crystal	symmetry	method	formation energy [eV per atom]
In2GaAl3Sb5As	#8	DFT (PBEsol)	-0.12